Computed values

Task: estimate the PBEsol result for CsAcTe$_2$ (#194) (remark: without LO-TO splitting).
Answer: ω$_{max}$(Γ) 132 cm-1